{"compound": "VTi3Ge4Si4", "space_group": "C2, #5", "system": "neutral H in an interstitial position (H(i)), 36-atom cell", "method": "HSE", "density of states within about 0.4 eV of the Fermi level [states/eV per atom]": 0.241}
{"compound": "Ru-Co-Ni-Al compound Ru3Co3Ni2Al4", "space_group": "P2/m, #10", "system": "(100) facet, 18.2 Å film", "method": "HSE", "remark": "doubtful", "work function [eV]": 4.85}
{"compound": "Al7P5As2", "space_group": "R3m, #160", "system": "neutral vacancy on the As sublattice (VAs) (site 2 of 2), 56-atom cell", "method": "r2SCAN+D4", "remark": "doubtful: the moment doesn't fit the electron count, so bands are partly filled on this k-mesh", "net spin moment of the cell [μB]": 0.778, "largest spin moment on one atom [μB]": 0.056}
{"compound": "VCl3", "space_group": "R-3", "system": "sheet, 2 layers", "method": "r²SCAN", "net magnetic moment [μB/atom]": 0.50}
{"compound": "Al3Co3NbTa2Li3", "space_group": "Imm2, #44", "method": "PET-OMat-S+D3(BJ) (machine-learned potential)", "transverse speed of sound in a polycrystal [km/s]": 3.589, "elastic Debye temperature [K]": 507.7}
{"compound": "CdCu2GeS3Se", "space_group": "Cm, #8", "method": "PET-OMAD-S (machine-learned potential)", "volume [Å³/atom]": 20.1}
{"compound": "Pt-Ga compound Pt3Ga", "space_group": "I4/mcm, #140", "system": "(101) facet, 11.2 Å film", "method": "r2SCAN+SOC", "density of states within about 0.2 eV of the Fermi level [states/eV per atom]": 0.620}
{"compound": "Ag2BaBSe4", "space_group": "I-42m, #121", "method": "SevenNet-0 (machine-learned potential)", "lowest optical phonon at the zone centre (negative if imaginary) [cm⁻¹]": 15.00}
{"compound": "Ni-Co-Cu compound Ni5Co2Cu4", "space_group": "Cm, #8", "method": "HSE", "remark": "doubtful: it includes the strain energy of another functional's geometry", "formation energy [eV/atom]": 0.04}
{"compound": "SnTiSSe3", "system": "two-dimensional (2D) nanosheet", "method": "r²SCAN", "remark": "doubtful", "work function [eV]": 6.01}
{"compound": "Sn2PbCd2S5 (tin lead cadmium sulfide)", "space_group": "C2/m, #12", "method": "GGA-PBEsol", "remark": "doubtful: the gap is so narrow that the bands may be inverted", "hole mass (harmonic mean over directions) [m_e]": 0.280}
{"compound": "La-Zn-Ga compound La4Zn3Ga", "space_group": "R-3m, #166", "method": "r²SCAN", "lattice constant a [Å]": 5.312, "lattice constant c [Å]": 26.06, "density [g/cm³]": 6.426, "mean distance to the nearest neighbour [Å]": 3.235, "mean distance from La to its 8 nearest neighbours [Å]": 3.255}
{"compound": "YVO4 (yttrium vanadium oxide)", "space_group": "I4_1/amd, #141", "system": "Nb-on-Y substitution (Nb(Y)), 1 in 6", "observed": "undoped YVO4 (I41/amd): band gap = 3.8 eV", "method": "LDA", "computed widest gap near the Fermi level [eV]": 2.573, "computed gap between filled and empty levels [eV]": 0.070}
{"compound": "La-Au-Ga-Sn compound LaAu2GaSn", "space_group": "P4/nmm, #129", "system": "(100) facet, 6.8 Å film", "method": "MS1", "work function [eV]": 3.92}
{"compound": "Nb3TiC2P2", "space_group": "P3m1, #156", "system": "(11-20) facet, 8.1 Å film", "method": "r²SCAN", "work function [eV]": 4.03}
{"compound": "Ga5In3NAs7", "space_group": "P1, #1", "method": "PET-OMat-S (machine-learned potential)", "bulk modulus [GPa]": 55}